## β-SrUO<sub>4</sub>
r2SCAN+rVV10 results
atomic volume: 14.7 Å³ per atom

## Tb<sub>2</sub>ThNi<sub>2</sub> (No. 127)
DFT (r2SCAN) results
atomic volume: 22.2 Å³ per atom

## Y2ON (P4/mmm)
DFT (r2SCAN) results
atomic volume: 14.2 Å³ per atom

## ScGeO<sub>2</sub>N (No. 194)
hybrid DFT (HSE06) results
atomic volume: 10.8 Å³ per atom

## CaSn<sub>2</sub>P<sub>2</sub> (No. 166)
r2SCAN+rVV10 results
atomic volume: 24.2 Å³ per atom

## Ba<sub>3</sub>As<sub>2</sub> (No. 63)
r2SCAN+rVV10 results
atomic volume: 39.5 Å³ per atom

## ScZrF<sub>7</sub> (No. 18)
DFT (r2SCAN) results
atomic volume: 13.2 Å³ per atom

## BaRh (No. 194)
DFT (r2SCAN) results
atomic volume: 30.0 Å³ per atom

## YBC<sub>3</sub> (No. 25), ISPIN = 1
r2SCAN+rVV10 results
atomic volume: 9.8 Å³ per atom

## Rb<sub>4</sub>CuCl<sub>5</sub> (No. 12)
r2SCAN+rVV10 results
atomic volume: 34.3 Å³ per atom

## TaRu3C (Pm-3m)
DFT (r2SCAN) results
atomic volume: 13.1 Å³ per atom

## Hf2In2N (P-3m1)
DFT (r2SCAN) results
atomic volume: 18.2 Å³ per atom